Relaxed structures from a DFT study of the gas-phase reaction MoCp2 + B(OH)(OSiH3)2 → MoH(OB(OSiH3)2)Cp2; second reactant: a molecular model of boron's hydroxyl, surface modeled: silica

They can include metastable forms and fragments. Learned potentials proposed many of the starting structures.

The reactants' complex (1 B, 10 C, 17 H, 1 Mo, 3 O and 2 Si atoms, triplet), relaxed in ωB97X-D3(BJ):
34
pbc="F F F"
Mo -0.936 -0.472 -1.575
C -0.216 0.867 -3.214
H 0.328 0.498 -4.083
C -1.642 1.023 -3.111
H -2.374 0.793 -3.884
C -1.918 1.615 -1.839
H -2.906 1.853 -1.447
C -0.688 1.819 -1.162
H -0.575 2.221 -0.156
C 0.371 1.36 -1.999
H 1.436 1.428 -1.778
C -1.884 -2.486 -1.951
H -2.609 -2.673 -2.742
C -2.187 -2.163 -0.592
H -3.183 -1.995 -0.182
C -0.97 -2.075 0.131
H -0.872 -1.81 1.184
C 0.108 -2.341 -0.764
H 1.163 -2.399 -0.495
C -0.455 -2.601 -2.06
H 0.099 -2.893 -2.951
O 1.847 0.106 0.728
H 1.158 -0.08 0.062
B 1.354 0.546 1.92
O 0.005 0.692 2.131
Si -0.737 1.218 3.515
H -2.193 1.197 3.238
H -0.432 0.313 4.651
H -0.312 2.601 3.845
O 2.228 0.851 2.933
Si 3.883 0.761 2.902
H 4.352 1.202 4.237
H 4.324 -0.633 2.652
H 4.433 1.658 1.856
